1. Co2ReO6 (P4_2nm): r2SCAN+U volume 10.0 Å³ per atom
2. Tm3AlS6 (R-3): r2SCAN volume 22.9 Å³ per atom